formula, space group, case, theory, remark, result
monoclinic zirconia, "P2₁/c, #14", "O self-interstitial (Oᵢ), spin magnetic moments of 1 and 0 μB in charge states +1 and 0, respectively", r2SCAN, one charge is never the lowest (negative U); this method missed its lab check, transition level ε(+1/0) measured from the VBM 0.32 eV; donor ionization energy (+1/0) 3.83 eV
hydroxyl-terminated hexagonal La₂O₃(0001) with a surface OH density of 10.0 nm⁻², -, "C atom (bonded to H, O and 2 C) of intact adsorbed iPrOH, adsorption density 0.83 nm⁻²", HSE06 ΔSCF on r2SCAN+rVV10 geometries, "its lab check passed, but had no case like this; one of several forms of this termination; the surface is metastable, as it has a lower form; a little less sure, as it converged slowly", "C 1s core ionization energy (relative to the vacuum level of the surface with no adsorbate, calibrated using one experimental peak) 290.90 eV"
"wurtzite Zn₀.₆₇Mg₀.₃₃O doped with Sc (8.33% of cation sites), charge-compensated by cation vacancies (4.17% of cation sites)", -, "zero pressure, single Zn₂₆Mg₁₆Sc₄O₄₈ SQS realization, uniform (no nucleation or domain walls) switching through the layered hexagonal structure", PBEsol, the same calculation in r2SCAN+rVV10 missed its lab check; real films switch at far lower fields, "theoretical intrinsic coercivity from the steepest slope of the polarization-reversal path, forward 3.0 MV/cm; E_c,int from the path's maximum slope, backward direction 2.7 MV/cm"
wurtzite-phase Ga₀.₆₇Sc₀.₃₃N (0001) layer between two grounded B-terminated TiB₂ (0001) contacts, -, "8 cation planes thick, ordered alloy with zigzag chains of the rarer cation, AlB2-type TiB2 strained to fit the film, single domain, planes counted from the interface that the polarization points away from", r2SCAN+rVV10, not checked against measurements; the electrode is strained by up to 5.3%; an electrode reconstructed; an interface reacted, "polar cation–anion offset (out of plane, cation plane no. 7) 0.60 Å; polar cation–anion offset (out of plane, cation plane no. 8) 0.67 Å"
"monoclinic ZrO₂, space group P21/c, with Y on 6.25% and Mo on 3.12% of cation sites", -, "fully relaxed, single Zr₂₉Y₂MoO₆₄ SQS", r2SCAN+rVV10, -, monoclinic angle 99.0 deg; average volume per cation 35.20 Å^3
aqueous reaction H2O + Sn(OH)(OSnOH) → Sn(OH)2 + Sn(OH)2, -, "1 mol dm⁻³ in pure water, undissociated forms, no explicit solvent", ωB97M-V/SMD//B3LYP-D4, checked against only a few measurements, free energy of reaction ΔG_r (T = 25 °C) -8.8 kJ/mol; electronic reaction energy ΔE 9.9 kJ/mol
O_i near the a-HfO₂/a-SiO₂ interface, -, "z = 5.3 Å into a-HfO₂ (z = 0 at interface 1), nearest bonded atoms 2 O at q = +2 and 3 Hf at q = -2", TASK, one site in one model; the defect moves or rebonds away from this site; not converged with the cell's size; the same calculation in HSE06 missed its lab check, U_eff = E(q+1) + E(q−1) − 2E(q) at q = +1 0.10 eV; U_eff = E(q+1) + E(q−1) − 2E(q) at q = 0 1.18 eV; U_eff = E(q+1) + E(q−1) − 2E(q) at q = -1 -0.95 eV
hydroxylated α-Al₂O₃(0001) slab carrying 15.3 bridging OH groups per square nanometre, -, "reaction O-H* + O-B(OH)2* → (O)2B(OH)* + H2O (condensation; following O-H* + BCl3 → O-BCl2* + HCl and then O-BCl2* + H2O → O-BCl(OH)* + HCl and then O-BCl(OH)* + H2O → O-B(OH)2* + HCl; the grafted B is bonded to one O of the surface), lateral cell size 1.37 nm²", r2SCAN+rVV10, not checked against measurements, reaction barrier 1.76 eV; transition-state energy relative to the adsorbed products 0.41 eV
alpha-gallium nitride, -, "complex formed by an interstitial H atom and Al replacing Ga (Hᵢ–Al_Ga), spin magnetic moments of 1 and 0 μB in charge states 0 and -1, respectively", DD-r2SCAN, one charge is never the lowest (negative U); the pair isn't bound at some charges; such values missed their lab check, "vertical emission energy for radiative electron capture at charge state 0 0.37 eV; vertical absorption energy for exciting an electron from the defect at charge -1 to the conduction band 2.54 eV; vertical transition energy for radiative hole capture, initial charge state -1 1.15 eV; E_abs for hole photoemission to the valence band from q = 0 (vertical) 3.32 eV"
α-cristobalite SiO2(101) with 4.9 single silanols per nm², -, "C atom (in C5H12CuNO; bonded to 3 H and N; 1.3 Å above the adsorbate-free surface's top heavy atom) of the adsorbed product of the step O-H* + Cu(dmap)2 → O-Cu(dmap)* + Hdmap (dmap = 1-dimethylamino-2-propoxo), coverage 0.61 per nm²", PBEsol ΔSCF on r2SCAN+rVV10 geometries, not checked against measurements; the product may have lower forms, C 1s chemical shift referenced to the carbon atom bonded to 4 H in the free CH₄ molecule 0.86 eV
HfZrO4, Pc, "Mg on Hf's site next to Ta on Hf's site, polar orthorhombic phase, Hf and Zr in alternate (001) planes, charge -2, spin 1/2, about C1 symmetry, nucleus: Ta with 7 O at 2.01 to 2.31 Å, part of the defect and with the most spin", DD-PBE0 on HSE06 geometries, "transition-metal guests' couplings missed their lab check; much of the isotropic part may be the PAW potential's error; the PAW potential made test molecules' isotropic parts too large; the orbital term is left out, and may be large; the isotropic part lacks core polarization", A_iso(¹⁸¹Ta) -530 MHz
hafnium oxide, "Pca2₁, #29", "complex formed by Si replacing Hf and Si replacing Hf (Si_Hf–Si_Hf), charge -1, spin 1/2, about C1 symmetry, nucleus: Si with 3 O at 1.65 to 1.69 Å, part of the defect and with the most spin", HSE06, this charge is never the stable one; the electron may be partly the host's own, site spin magnetisation (Voronoi-cell integration) 0.614 electrons; local s-channel spin population (PAW-sphere projection) 0.162 electrons; spin-up minus spin-down p occupation in the atom's PAW sphere 0.173 electrons; atomic d spin population ρ_d (PAW sphere) 0.011 electrons
niobium trialuminide, "I4/mmm, #139", "Na impurity, rich limits from the elemental reference phases or the onset of spontaneous vacancy formation, neglecting secondary compound phases", optB86b-vdW on r2SCAN geometries, the same calculation in r2SCAN missed its lab check; this route is in doubt, "equilibrium activation energy for diffusion by the Al vacancy mechanism, relative to its most stable site (Nb-rich limit) 2.88 eV; activation energy for Al-vacancy-mediated diffusion at equilibrium under Al-rich conditions, referenced to the most stable site 4.57 eV"
"cleavage by aqueous H₃PO₄ of the Si–N bond of Si(NH₂)₂-NH in cyclic Si(NH₂)₂NH(SiH₂NH)₃, a cluster model for silicon nitride", -, "with 3 extra explicit water molecules and 1 M etchant, via an associative route", ωB97M-V/SMD//B3LYP-D4, this method missed its lab check, "electronic energy of the pre-reaction complex with respect to the separated reactants -94.4 kJ/mol; electronic energy of the first transition state (Si-O bond formation) relative to the separated reactants -61.2 kJ/mol; electronic energy of adduct IM1 with respect to the separated reactants -113.9 kJ/mol; electronic energy ΔE of the second TS (transfer of H) measured from the separated reactants -107.5 kJ/mol; INT2 (adduct) electronic energy relative to infinitely separated reactants -134.2 kJ/mol; ΔE(TS3, Si–N cleavage) relative to isolated reactants -104.6 kJ/mol"
gas-phase reaction [AlMeCl2]2 → 2 AlMeCl2, -, -, PBE0-D3(BJ), -, reaction entropy at a temperature of 298 K and a pressure of 1 bar 193 J/(mol K)
h-boron nitride, "P6₃/mmc, #194", "complex formed by the B vacancy and O replacing N (V_B–O_N), at the measured lattice, charge -1, spin 1/2, about C2v symmetry, nucleus: N with 3 B at 1.44 to 1.49 Å, 2.47 Å from the atom with the most spin, mean of 2 alike", r2SCAN on HSE06 geometries, -, e²Qq/h (¹⁴N) -0.08 MHz; site spin magnetisation (Voronoi-cell integration) 0.023 electrons